With r²SCAN, we obtain for La2SiP4 in P2_1/m, no. 11 an absorption of a small sphere in water (400 to 700 nm) of 8.1 μm²/μm³ and an absorption of a small sphere in water (700 to 1350 nm) of 5.8 μm²/μm³.
With r²SCAN, we obtain for CrPt2Au in P4/mmm, no. 123 an absorption of a small sphere in water (400 to 700 nm) of 10 μm²/μm³ and an absorption of a small sphere in water (700 to 1350 nm) of 5.2 μm²/μm³.